crystal & system & method & remark & mixing energy relative to isostructural WTe$_{2}$ and WS$_{2}$ sheets [meV atom⁻¹] \\
\hline
ordered WTe$_{0.75}$S$_{1.25}$ & atomically thin sheet & DFT (PBE) & doubtful: it includes the strain energy of another functional's geometry & -30.69 \\